Calculated properties

Calculations on orthorhombic Ca2Ag (space group Pnma, No. 62) with PBEsol yield a volume of 31.8 Å³ per atom.